Computed values

Formula; System; Functional; Remark; Result
free-standing (001) slab of polar orthorhombic (Pca21) Hf0.5Zr0.5O2 with 6 cation layers; polar axis c, Hf and Zr in alternate planes, 1×2 cell, with 3 × (F⁻ added on the positive face and O replaced by F on the negative face) per 53 Å² cell; LDA on r2SCAN+rVV10 geometries; "not checked against measurements; includes the effect of the field from its faces' net charge; it may have no barrier to the lower form; rough, as the bare film leaves this phase; only metastable"; energy change from the bare film (per pair of charges put on the faces, taking up HF and giving off H2O, negative if favorable) -2.491 eV
free-standing (011) slab of polar orthorhombic (Pca21) ZrO2 with 12 cation layers; polar axis c, 1×2 cell, with 1 × (O²⁻ added on the positive face and O²⁻ taken off on the negative face) per 76 Å² cell; one-shot HSE06 on r2SCAN+rVV10 orbitals and geometries; "not checked against measurements; the bare film is only metastable"; "energy change from the bare film (per pair of charges put on the faces, negative if favorable) -2.912 eV; change in ionisation energy from the bare film (from the bulk band edge, mean of both faces) -0.17 eV"
free-standing (011) slab of polar orthorhombic (Pca21) HfO2 with 8 cation layers; polar axis c, at -1.5% biaxial strain, with 1 × (OH⁻ added on the positive face and H⁺ added on the negative face) per 36 Å² cell; one-shot HSE06 on r2SCAN+rVV10 orbitals and geometries; "not checked against measurements; the bare film is only metastable"; energy change from the bare film (per pair of charges put on the faces, taking up H2O, negative if favorable) -3.525 eV